Simulation summary

alpha-gallium(III) oxide, P-for-O substitution, q = -1, without phonon-carrier scattering, orientational average; PBEsol (partly with r²SCAN force constants) + T-matrix and Boltzmann transport (remark: the same calculation in r2SCAN missed its lab check on dopants that give free carriers; the defect's scattering is probably a little low); lattice thermal conductivity at 300 K (1e17 defects/cm³) 15.2 W/(m K); lattice thermal conductivity at 300 K (1e18 defects/cm³) 15.2 W/(m K); lattice thermal conductivity at 300 K (1e19 defects/cm³) 14.8 W/(m K); lattice thermal conductivity at 300 K (1e20 defects/cm³) 12.1 W/(m K); lattice thermal conductivity at 300 K (1e21 defects/cm³) 6.68 W/(m K)
wurtzite aluminum nitride in P6₃mc, Au-for-Al substitution, q = -2, without phonon-carrier scattering, orientational average; HSE06 (partly with r²SCAN force constants) + T-matrix and Boltzmann transport (remark: the same calculation in r2SCAN missed its lab check on dopants that give free carriers; the defect's scattering is probably a little low; may not be converged in the phonon mesh; from a small supercell, whose images affect the defect strongly); lattice thermal conductivity at 300 K (1e17 defects/cm³) 337 W/(m K); lattice thermal conductivity at 300 K (1e18 defects/cm³) 320 W/(m K); lattice thermal conductivity at 300 K (1e19 defects/cm³) 262 W/(m K); lattice thermal conductivity at 300 K (1e20 defects/cm³) 117 W/(m K); lattice thermal conductivity at 300 K (1e21 defects/cm³) 24.4 W/(m K)
3C-silicon carbide, interstitial Zn atom, defects of charge +2, ignoring scattering from mobile carriers; PBEsol (partly with r²SCAN force constants) + T-matrix and Boltzmann transport (remark: the same calculation in r2SCAN missed its lab check on dopants that give free carriers; the defect's scattering is probably a little low; may not be converged in the phonon mesh; rough, as it's largely extrapolated to long waves); lattice thermal conductivity at 300 K (1e21 defects/cm³) 70.9 W/(m K)
sapphire (aluminum oxide), interstitial Li atom, defects of charge +1 at 1 × 10²⁰ cm⁻³, no scattering by free electrons or holes; r²SCAN + T-matrix and Boltzmann transport (remark: this method missed its lab check on dopants that give free carriers; the defect's scattering is probably a little low); lattice thermal conductivity at 300 K (perpendicular to c) 36.0 W/(m K); lattice thermal conductivity at 300 K (along c) 37.2 W/(m K)